r2SCAN run on α-Ga₂O₃ (R3̄c), biaxial ε∥ = -1.2%, (101̄0) plane finished: strain-induced change in total energy = 3.637 meV/atom, average in-plane stress (σxx + σyy)/2 (tensile > 0) = -4.863 GPa